Computed values

Compound, Space group, Functional, Remark, Formation energy per atom [eV/atom]
Hf2S (dihafnium sulfide), #194, HSE06, -, -1.17
NbSrNO2, #123, PBEsol, -, -2.34
AgI4, #12, HSE06+D3(BJ), doubtful: it includes the strain energy of another functional's geometry, -0.33
InPd2Sr, #51, SevenNet-l3i5 (machine-learned potential), doubtful: it relaxed to a cell whose proportions differ from the given one's by over 8%, -0.60